Computed values

| Compound | System | Theory | Remark | Result |
|---|---|---|---|---|
| perovskite SrTiO3 with 2 Ti replaced by Zr in a supercell of 8 formula units | a single unstressed quasi-random cell | DFT (LDA) | not checked against measurements | energy with respect to 0.75 SrTiO3 + 0.25 SrZrO3 in their perovskite phases 70.1 meV per formula unit |
| otherwise H-covered Si(001)-2×1, with its top three layers of Ge | reaction Cl* + H* → HCl(g) (recombinative desorption; both atoms leave one Ge atom) with both atoms from the first of two neighbouring top atoms that aren't dimerised (GeH-Cl and GeH-H), 2.36 nm² cell | transition-state theory on ωB97M-V//r2SCAN+rVV10 | r2SCAN+rVV10 missed its lab check on barriers | log k (base 10, s⁻¹), 400 °C -1.7; log k (base 10, s⁻¹), 600 °C 1.9; log k (base 10, s⁻¹), 800 °C 4.1; log k (base 10, s⁻¹), 1000 °C 5.7 |
| gas-phase reaction HfCp2Me2 + H2O → HfCpMe2(OH) + CpH | - | transition-state theory on CCSD(T)//PBE0-D3(BJ) | not checked against measurements; the barrier from the reactants' complex may be much higher | base-10 logarithm of the per-molecule reaction rate in s⁻¹ at 200 °C and p(co-reactant) = 100 Pa -8.0; base-10 logarithm of the per-molecule reaction rate in s⁻¹ at 300 °C and p(co-reactant) = 100 Pa -6.1; base-10 logarithm of the per-molecule reaction rate in s⁻¹ at 400 °C and p(co-reactant) = 100 Pa -4.7 |
| reaction Co(tmeda)* → Co(CH3N(CH3)CH2CHN(CH3)CH3)* + H* on Si-terminated CoSi2(111) | tmeda: tetramethylethylenediamine | RPBE//rev-vdW-DF2 | this method puts whole depositions too far uphill | reaction energy E_rxn, non-interacting separate adsorbates -0.02 eV |